DFT results

r2SCAN predicts that Bi_Se (next to 3 Pd) in a sheet of PdSnSe3 (substituted fraction x = 1/12) (remark: doubtful) has an E_vac − EF of 5.50 eV. PET-OMat-S (machine-learned potential) gives orthorhombic AgAlSeS (No. 24) (remark: doubtful: the cell is unstable against strain in DFT) a GH of 19.35 GPa, an E_VRH of 52.13 GPa, a Poisson's ratio (Voigt–Reuss–Hill average) of 0.347, a speed of sound (longitudinal, polycrystalline) of 4.346 km/s, a shear sound speed (polycrystalline) of 2.104 km/s and an elastic Debye temperature θD of 246.3 K. HSE06 predicts that a (100)-oriented monoclinic Pb4SnSe5 surface (No. 12) (d_slab = 6.2 Å) has a computed band gap of 0.84 eV. TM gives a (100)-oriented orthorhombic Sc2Se2Te surface (No. 71) (d_slab = 3.9 Å) a computed minimum direct band gap of 1.511 eV. r²SCAN+rVV10 predicts that a (001)-oriented monoclinic NiPS surface (No. 14) (d_slab = 10.9 Å) has a computed band gap of 0.00 eV. MS-B86bl predicts that Pt_Se[0] (site 4 of 6) in trigonal Hf4PtSe6Te4 (No. 156) (45-atom simulation cell) has an electronic density of states near the Fermi level (within about 0.4 eV) of 0.185 states/eV per atom. PBEsol predicts that Ca2Pd6Ge3 (P31m) has an electronic density of states near the Fermi level (within about 0.4 eV) of 0.464 states/eV per atom. MACE-MPA-0 (machine-learned potential) predicts that a (11-20)-oriented trigonal SrTa2O6 surface (No. 162) (d_slab = 10.6 Å) has a surface energy per unit area of 0.85 J m-2. r2SCAN gives a (010)-oriented monoclinic Ru2Co3Ni2 surface (No. 8) (d_slab = 5.3 Å) a computed band gap of 0.00 eV. BLYP gives monoclinic V2O3 (No. 12) (remark: doubtful: it includes the strain energy of another functional's geometry) an E_f of -2.38 eV per atom. In the lab, V2O3 (rhombohedral, R-3c) shows a formation enthalpy of -1219.6 kJ/mol, or -2.5281 eV/atom (298 K). PBEsol+SOC predicts that a (001)-oriented orthorhombic VCr2Pt8 surface (No. 71) (d_slab = 5.8 Å) has an electronic density of states near the Fermi level (within about 0.2 eV) of 0.895 states/eV per atom, a highest spin magnetic moment among all atomic sites of 3.079 μB and a maximum absolute site-resolved orbital moment m_orb of 0.034 μB. HSEsol gives a (110)-oriented tetragonal Mg5Hf3 surface (No. 123) (d_slab = 8.8 Å) an electronic density of states near the Fermi level (within about 0.2 eV) of 0.541 states/eV per atom. r2SCAN predicts that Ir substituting for Pb in galena (PbS) (Fm-3m) (3.7% Ir) has an a-axis length of 5.943 Å, an average distance from the dopant site to its 6 nearest neighbors of 2.457 Å and a ΔV/V (per-atom volumes) of -1.581 %. r²SCAN+rVV10 gives a (010)-oriented orthorhombic Ga3NP2 surface (No. 44) (d_slab = 10.9 Å) a surface energy per unit area of 1.06 J m-2. PBEsol predicts that monoclinic FePd8CuNi (No. 8) has a magnetic moment per atom of 0.57 μB per atom. PBEsol+DMFT gives rhombohedral Zr2V3Al (No. 166) a maximum PM-phase persistent d-shell moment of 0.508 μB and a max. instantaneous d moment of 1.984 μB. optB86b-vdW gives a neutral Li-on-Ca antisite (8-fold site) in Li4Ca3Si2N6 (C2/m) (30-atom cell, from the pure elements) (remark: doubtful: it includes the strain energy of another functional's geometry) an E_f of 2.39 eV. HSE06 predicts that triclinic Ba4ZnHgAsP3 (No. 1) has a computed band gap of 1.04 eV. PBEsol predicts that the (100) surface of LaPd2Sb2 (P4/nmm) (9.3 Å film) has an E_vac − EF of 4.19 eV. r²SCAN+D3(BJ) gives monoclinic NbMo2S5Se (No. 8) an atomic volume of 18.6 Å^3/atom. r2SCAN predicts that CdZn4SeTe4 (R3m) has an E_f of -0.58 eV per atom. LDA predicts that orthorhombic ordered SnS0.5Se0.5 (No. 26) (remark: doubtful: it includes the strain energy of another functional's geometry) has an E_f of -0.47 eV per atom. LDA predicts that a (001)-oriented antiferroelectric NaCN surface (d_slab = 9.7 Å) (remark: doubtful: it includes the strain energy of another functional's geometry) has a surface energy per unit area of 0.59 J m-2. HISS predicts that a (010)-oriented orthorhombic Sc3RhCo2Ge3 surface (No. 38) (d_slab = 22.1 Å) has a computed band gap of 0.00 eV. r²SCAN+rVV10 predicts that Ti_Zr[0] in tetragonal ordered Zr0.2Ti0.8Fe (No. 123) (40-atom supercell, referenced to the pure elements) has an E_f of -0.64 eV. MACE-MPA-0 (machine-learned potential) gives the (110) surface of ScV4Ru5 (P4/mmm) (8.5 Å film) a surface energy per unit area of 1.98 J m-2. r2SCAN gives a (010)-oriented orthorhombic Mg2MnGaN4 surface (No. 31) (d_slab = 11.4 Å) a VBM depth below vacuum of 3.57 eV. HSE06 gives a neutral Ru vacancy in RuRh2 (I4/mmm) (27-atom cell) an electronic density of states near the Fermi level (within about 0.4 eV) of 0.821 states/eV per atom. PBEsol predicts that P_As (3-fold site) in hexagonal Ca2AuZn2As3 (No. 194) (substituted fraction x = 1/18) has an energy of substitution of -0.30 eV. r2SCAN predicts that orthorhombic LaLuTa2N4O2 (No. 42) (remark: doubtful: the cell and its end members may not have kept one structure) has an enthalpy of mixing ΔH_mix from the Fmmm end members LaTaN2O and LuTaN2O of 2.019 meV atom⁻¹. optB88-vdW predicts that a (001)-oriented MnP-type RhGe surface (d_slab = 12.9 Å) has an electronic density of states near the Fermi level (within about 0.2 eV) of 0.462 states/eV per atom. LAK gives a 2D form of Sc2Sb2Se3Te3 (remark: doubtful) a VBM depth below vacuum of 5.06 eV.